DFT results

## Pb$_{2}$S$_{4}$SnZn (Pm, No. 6), at p = 4 GPa
HSE06 results
longest distance from Pb to its first shell of neighbours: 3.334 Å
change in volume: -13.31 %

## Cl$_{10}$H$_{6}$Pb$_{4}$Si$_{4}$ (P$\bar{1}$, No. 2)
HSE06+D3 results
longest distance from Pb to its first shell of neighbours: 1.763 Å

## TlPbI3 (Cmcm)
r²SCAN results
longest distance from Pb to its first shell of neighbours: 3.250 Å

## Pb$_{2}$S$_{3}$TeZn$_{2}$ (Amm2, No. 38), at p = 2 GPa
HSE06 results
longest distance from Pb to its first shell of neighbours: 3.239 Å
change in volume: -4.271 %